Calculated properties

r2SCAN run on w-boron nitride in P6_3mc, hexagonal, S replacing N (S_N), 1 in every 18 substituted finished: lattice constant a = 2.580 Å, lattice constant c = 4.280 Å, mean distance from the doped site to its 4 nearest neighbours = 1.796 Å, change in volume per atom = 4.334 %
PBE run on Cu2GeSe3 (copper germanium selenide) in Cc, monoclinic, (010)-oriented surface, 11.9-Å-thick slab finished: electron affinity = 4.7 eV
PBE run on RhCo2Pt3 in P4/mmm, (101) surface, 5.3 Å film finished: density of states within about 0.2 eV of the Fermi level = 1.439 states/eV per atom, spin polarisation near the Fermi level = -31.48 %, largest spin moment on one atom = 2.067 μB
r2SCAN run on ordered Sc0.5In0.5N in R-3m, rhombohedral, (11-20)-oriented surface, 8.2-Å-thick slab finished: surface energy = 2.3 J/m²
PBE run on In4N3Sb in Pmm2 finished: volume = 20 Å³ per atom
PBE run on GeSi5 in I-4m2, tetragonal, neutral Ge interstitial (Ge_i), simulation box of 30 atoms finished: largest shift of a host atom = 0.146 Å
LDA run on ordered Hf0.5Ti0.5N in P4/mmm, tetragonal finished: lattice constant a = 3.072 Å, lattice constant c = 4.343 Å
LAK run on Si6Ge5Sn in P3m1, trigonal finished: energy of formation = 0.1 eV per atom